HSE12 gives a P-for-C substitution (site 1 of 7) in Mo$_{3}$W$_{2}$Nb$_{2}$C$_{7}$ (P3m1) (14.3% P-doped) a density of states within about 0.4 eV of the Fermi energy of 0.233 states/eV per atom.
PBEsol predicts that a neutral Pt antisite on the Mg site in Pt$_{2}$WMg (P4/mmm) (calculated in a cell of 32 atoms) has a density of states within about 0.4 eV of the Fermi energy of 0.476 states/eV per atom.
LDA predicts that AlCu$_{2}$Rh$_{2}$NbTi$_{2}$ (Pmm2) has a density of states within about 0.4 eV of the Fermi energy of 0.804 states/eV per atom.
HSE06 predicts that CrCa$_{3}$N$_{3}$ (Cmcm) has a density of states within about 0.4 eV of the Fermi energy of 0.002 states/eV per atom.
PBEsol gives an Al-for-Fe substitution (next to 8 Fe) in gupeiite (Fe$_{3}$Si) (1 out of 24) a density of states within about 0.4 eV of the Fermi energy of 0.875 states/eV per atom, a near-E$_{F}$ spin polarization of 34.99 %, a total magnetization of the cell of 28.39 μB and a highest spin moment of any atom of 2.497 μB.
PBEsol predicts that a neutral vacant B site in Ir$_{3}$LuB$_{2}$ (P6/mmm) (calculated in a cell of 36 atoms) has a density of states within about 0.4 eV of the Fermi energy of 0.365 states/eV per atom.
r2SCAN predicts that a neutral vacant Sn site (site 1 of 2) in Sn$_{3}$Pd$_{12}$Sc (P4/mmm) (calculated in a cell of 32 atoms) has a density of states within about 0.4 eV of the Fermi energy of 0.620 states/eV per atom.
r2SCAN+SOC gives a neutral Y antisite on the Ba site in Bi$_{4}$Ag$_{3}$YBa$_{2}$ (P$\bar{4}$m2) (calculated in a cell of 30 atoms) a density of states within about 0.4 eV of the Fermi energy of 0.407 states/eV per atom.
r2SCAN predicts that Cd substituting for Sn in Y4Zn3Sn (R-3m) (25% Cd) has a density of states within about 0.4 eV of the Fermi energy of 0.648 states/eV per atom.
MS-PBEl gives RhIrBaSi$_{2}$ (I$\bar{4}$m2) a density of states within about 0.4 eV of the Fermi energy of 0.274 states/eV per atom.
PBEsol predicts that a Ca-for-Pt substitution in MoPt2-type Pt$_{2}$W (10% Ca-doped) has a density of states within about 0.4 eV of the Fermi energy of 0.638 states/eV per atom.
r2SCAN predicts that a Sc-for-Zr substitution (3-fold site) in AlZr$_{3}$C$_{2}$ MAX phase (16.7% Sc-doped) has a density of states within about 0.4 eV of the Fermi energy of 0.345 states/eV per atom.
rSCAN gives WTa (R3) a density of states within about 0.4 eV of the Fermi energy of 0.839 states/eV per atom.
r2SCAN gives Cu$_{5}$Ag$_{4}$ (Cm) a density of states within about 0.4 eV of the Fermi energy of 0.283 states/eV per atom.
PBEsol gives Zn$_{4}$Pt$_{4}$RhIr$_{3}$Sc$_{4}$ (P$\bar{4}$3m) a density of states within about 0.4 eV of the Fermi energy of 0.369 states/eV per atom and a ΔE$_{mix}$ vs. F$\bar{4}$3m ScRhPtZn and F$\bar{4}$3m ScIrPtZn of -0.364 meV per atom.
r2SCAN predicts that a Bi-for-Ag substitution in AgTi$_{2}$ (I4/mmm) (1 out of 9) has a density of states within about 0.4 eV of the Fermi energy of 0.831 states/eV per atom.